{"formula": "a-In2O3", "case": "In atom (with a share of the trapped electrons; neighbours O at 2.11, 2.23, 2.23, 2.28 and 2.42 Å; nearest metal In at 3.22 Å; 1.95 Å from the defect) at an O vacancy (charge 0; the missing O was bonded to 4 In; nearest metals In at 1.8 Å, In at 1.9 Å, In at 2.2 Å, In at 2.9 Å and In at 3.5 Å)", "xc": "LAK ΔSCF on r²SCAN geometries", "remark": "not checked against measurements; a learned potential made the glass; it may ionize in a larger cell", "core-level In 3d binding-energy shift (relative to its element's mean in the defect-free film) [eV]": -0.51}